We ran HSE03 on ordered W0.25Mo0.75Se0.25S0.25Te1.5 (space group Pm) (remark: doubtful: it includes the strain energy of another functional's geometry) and found that its mixing energy relative to WMo3Se2Te6 and WMo3S2Te6 in the Pm structure is -0.881 meV per atom.